DFT results

DFT (r2SCAN) predicts that TaSbAs in P1, no. 1 has a mass per unit volume of 10.23 g/cm³, a mean NN distance of 2.719 Å, a mean bond length at the As site for 5-fold coordination of 2.781 Å and a mean bond length at the Sb site for 5-fold coordination of 2.839 Å.
hybrid DFT (HSE06) gives LuAuOS in Cmme, no. 67 a mass per unit volume of 10.13 g/cm³, a mean NN distance of 2.308 Å, a unit cell dimension a of 5.505 Å, a b of 5.531 Å, a cell parameter along the c axis of 9.047 Å and an average distance from the Lu site to its 4 nearest neighbors of 2.218 Å.